* potassium hydroxide in P2_1/c: r2SCAN+SOC energy separation of the spin-split valence bands 0.00 meV, VB spin-splitting coefficient α 0.00 eV Å, energy separation of the spin-split conduction bands 0.00 meV, spin-splitting strength α in the conduction band 0.00 eV Å